Computed values

Crystal  Space group  System  Theory  Result
Ti2ZnSb3  No. 115  -  PBEsol  wavenumber of the lowest-lying optical phonon at the Brillouin zone centre (negative if imaginary) 84.89 cm^-1; phonon resistivity ρph perpendicular to c at T = 300 K 29.73 micro-ohm cm; phonon-limited resistivity along the c axis at 300 K 91.87 micro-ohm cm; e-ph coupling constant 0.371; electron mean free path at 300 K 4.692 nm
Cu2CdSiSeTe3  No. 8  ε = -3% along [100], all other strain components zero  PET-MAD-S 1.6 (machine-learned potential)  wavenumber of the lowest-lying optical phonon at the Brillouin zone centre (negative if imaginary) 40.38 cm^-1
In3GaAlP5  No. 160  -  PBEsol  wavenumber of the lowest-lying optical phonon at the Brillouin zone centre (negative if imaginary) 41.47 cm^-1; direction-averaged lattice contribution to the thermal conductivity at 300 K 24.83 W/(m K); κph(300 K) perpendicular to the c axis 28.26 W/(m K); κph ∥ c at 300 K 17.97 W/(m K); κl,avg (300 K, no isotope scattering) 25.07 W/(m K)
Co8N  No. 225  -  r2SCAN  wavenumber of the lowest-lying optical phonon at the Brillouin zone centre (negative if imaginary) 104.2 cm^-1
ZnGeO3  No. 38  ε = +2.4% along [010], all other strain components zero  r2SCAN+D3(BJ)-ATM  wavenumber of the lowest-lying optical phonon at the Brillouin zone centre (negative if imaginary) 86.80 cm^-1; relative permittivity εr (electronic contribution, averaged over directions) 3.131; long-wavelength index of refraction (isotropic average) 1.770
calcite-type GaBO3  R-3c  -1.6% uniaxial strain along [0001]  PBEsol  wavenumber of the lowest-lying optical phonon at the Brillouin zone centre (negative if imaginary) 218.4 cm^-1; direction-averaged lattice contribution to the thermal conductivity at 300 K 18.48 W/(m K); κph(300 K) perpendicular to the c axis 18.07 W/(m K); κph ∥ c at 300 K 19.28 W/(m K); κl,avg (300 K, no isotope scattering) 18.80 W/(m K)
CuAuBi3  No. 11  -  r2SCAN  wavenumber of the lowest-lying optical phonon at the Brillouin zone centre (negative if imaginary) 30.13 cm^-1
ordered Ga0.75Al0.25N  No. 215  -  PBEsol  wavenumber of the lowest-lying optical phonon at the Brillouin zone centre (negative if imaginary) 189.1 cm^-1; direction-averaged lattice contribution to the thermal conductivity at 300 K 117.5 W/(m K); κl,avg (300 K, no isotope scattering) 130.2 W/(m K)
TaNbAg3  Cmcm  -  r2SCAN  wavenumber of the lowest-lying optical phonon at the Brillouin zone centre (negative if imaginary) 69.16 cm^-1
In2AlNAs2  No. 156  -  LDA  wavenumber of the lowest-lying optical phonon at the Brillouin zone centre (negative if imaginary) 38.09 cm^-1
Li2PbGeS4  No. 121  ε = +2.4% along [001], all other strain components zero  PBEsol  wavenumber of the lowest-lying optical phonon at the Brillouin zone centre (negative if imaginary) 21.66 cm^-1; relative permittivity εr (electronic contribution, averaged over directions) 7.775; long-wavelength index of refraction (isotropic average) 2.788; optical anisotropy Δn (ne − no) 0.013
Ba2MgCl6  No. 189  -  HSE06  wavenumber of the lowest-lying optical phonon at the Brillouin zone centre (negative if imaginary) -45.57 cm^-1
V6PtGa  No. 200  -  PBEsol  wavenumber of the lowest-lying optical phonon at the Brillouin zone centre (negative if imaginary) 137.4 cm^-1
Cu2ZnGeS3Te  No. 8  +4.5% [001]/[010] shear strain  PBEsol  wavenumber of the lowest-lying optical phonon at the Brillouin zone centre (negative if imaginary) 66.78 cm^-1
CaCo2Si2  No. 139  biaxially strained by -1.2% in the (001) plane  HSE06  wavenumber of the lowest-lying optical phonon at the Brillouin zone centre (negative if imaginary) 223.2 cm^-1
Ba2SH2  No. 164  at 4.5 GPa  r2SCAN+D3(BJ)  wavenumber of the lowest-lying optical phonon at the Brillouin zone centre (negative if imaginary) 80.91 cm^-1; relative permittivity εr (electronic contribution, averaged over directions) 4.137; long-wavelength index of refraction (isotropic average) 2.034; optical anisotropy Δn (ne − no) 0.009
MoSi2-type Au2Al  I4/mmm  +1% biaxial strain in the (001) plane  EAM (force field)  wavenumber of the lowest-lying optical phonon at the Brillouin zone centre (negative if imaginary) 93.67 cm^-1
Ga4Si  I4/m  -  PBEsol  wavenumber of the lowest-lying optical phonon at the Brillouin zone centre (negative if imaginary) 55.45 cm^-1
MoRu4Co  No. 146  +1.6% biaxial strain in (0001), no Poisson relaxation  PBEsol  wavenumber of the lowest-lying optical phonon at the Brillouin zone centre (negative if imaginary) 145.4 cm^-1
CaCo2O6  No. 162  uniaxially strained by +2.25% along [11-20]  PBEsol  wavenumber of the lowest-lying optical phonon at the Brillouin zone centre (negative if imaginary) 175.0 cm^-1
TiCuZnCd  Pmmm  on the lattice of TiCuZnAl  PET-OMAD-S (machine-learned potential)  wavenumber of the lowest-lying optical phonon at the Brillouin zone centre (negative if imaginary) 95.14 cm^-1
RbScS2  No. 166  at the lattice parameters of RbYS2  LDA  wavenumber of the lowest-lying optical phonon at the Brillouin zone centre (negative if imaginary) 77.64 cm^-1
Au2Al2S2TeSe  No. 1  -  r2SCAN  wavenumber of the lowest-lying optical phonon at the Brillouin zone centre (negative if imaginary) 36.03 cm^-1; relative permittivity εr (electronic contribution, averaged over directions) 6.543; long-wavelength index of refraction (isotropic average) 2.558
ordered Sn0.3Si0.7  No. 119  at 1.5 GPa  PET-OMAD-S (machine-learned potential)  wavenumber of the lowest-lying optical phonon at the Brillouin zone centre (negative if imaginary) -27.59 cm^-1